First-principles data

According to DFT-r2SCAN, In1 Pd1 Sc2 in #123 has a reflectance (450 nm) of 36 %, a reflectance (550 nm) of 41 %, a reflectance (633 nm) of 44 % and a reflectance (650 nm) of 45 %. According to r2SCAN+U, Ba4 Cu5 O14 Pd1 Y2 in #47 has a net magnetic moment of 0.04 μB per atom. According to DFT-r2SCAN, Ga3 La3 Mn1 in #12 has an elastic constant (C44) of 42.9 GPa, an elastic constant (C55) of 18.7 GPa, an elastic constant (C66) of 31.9 GPa, an elastic constant (C15) of -2.0 GPa, an elastic constant (C25) of 1.1 GPa and an elastic constant (C35) of -1.9 GPa. According to r2SCAN+rVV10, Ag3 Cl8 Rh1 in #21 has a largest spin moment within a sphere of 0.33 μB.